First-principles data

Al3CaGe2La2Pt (space group Amm2) by DFT (PBEsol) → heat of formation -0.8 eV per atom
Sc5YN6 (space group P-3m1) by r2SCAN meta-GGA → heat of formation -2.2 eV per atom
Ag2PtZn (space group P-6m2) by DFT (PBEsol) → Debye characteristic temperature from elastic data 263.5 K
InAl3N4 (space group Amm2) by r2SCAN meta-GGA → a 3.192 Å, lattice parameter b 6.420 Å, c lattice constant 9.076 Å, density ρ 4.495 g/cc, mean NN distance 1.917 Å, shortest N–neighbor distance in the first coordination shell 1.852 Å
GeMgS3Sn (space group P3m1) by HSE06 hybrid DFT → theoretical smallest valence-to-conduction band gap at the same k-point 0.834 eV
Al2Au2SSe3 (space group P1) by r2SCAN meta-GGA → hole conductivity effective mass (directional harmonic mean) 0.423 m₀, ω_max(Γ) of the simulation cell 405.3 1/cm, energy of mixing ΔE_mix (reference states: AuAlS2 and AuAlSe2, both in space group P2/c) 7.960 meV atom⁻¹
CuNbNiRu (space group Pmmm) by DFT (PBEsol) (remark: doubtful: the average over energy may be far from the value at the Fermi level itself, and can even change the other way) → density of states within about 0.2 eV of the Fermi energy 0.273 states/eV per atom
La2NaRbTe4 (space group P2/m) by DFT (PBEsol) → heat of formation -1.4 eV per atom
Sn4Ge7Si (space group P3m1) by HSE06 hybrid DFT → density of states within about 0.4 eV of the Fermi energy 0.101 states/eV per atom
AuBaZn2 (space group R-3m) by r2SCAN meta-GGA → average volume per atom 25 A^3/atom
Cd4HgSTe4 (space group R3m), (0001) biaxial strain, ε = +1.6% by MACE-MPA-0 (machine-learned potential) → frequency of the lowest Γ-point optical mode (negative values denote imaginary frequencies) 18.90 1/cm
CuMg4Rh (space group P4/mmm) by SevenNet-l3i5 (machine-learned potential) → G_H 21.75 GPa, Hill-averaged Young's modulus 58.60 GPa, elastic constant C11 87.10 GPa, elastic constant C12 68.00 GPa, elastic constant C13 56.93 GPa, elastic constant C33 61.92 GPa